compound	symmetry	system	functional	average outward movement of the atoms coordinating the defect site [Å]	max. displacement of host atoms [Å]
cubic ReO$_3$	-	neutral point defect Va$_{Re}$, 32-site supercell	DFT (PBEsol)	0.100	0.100
chalcopyrite CdGeAs$_2$	-	neutral point defect Va$_{Cd}$, 32-site supercell	r2SCAN meta-GGA	-0.280	0.304
ZnGeN2	R3m	neutral Zn vacancy, under -0.8% of biaxial strain in the (0001) plane (on the ordered crystal's own axes), 28-atom cell	DFT (PBEsol)	-0.012	0.075
orthorhombic ordered Sc$_{0.75}$In$_{0.25}$N	Cmmm	neutral point defect Va$_{N}$ (next to 2 In and 4 Sc), 32-site supercell	DFT (PBEsol)	0.044	0.131